First-principles data

Compound, Case, Theory, Result
gaseous Bi(SiH3)3, name: tris(silyl)bismuth, ωB97X-D3(BJ), centre-to-ligand Bi–Si distance 2.598 angstrom; Si-Bi-Si bond angle 86 °
gaseous Bi(SiH3)⁻, "doublet, anion of: (silyl)bismuth", ωB97X-D3(BJ), Bi–Si interatomic distance 2.568 angstrom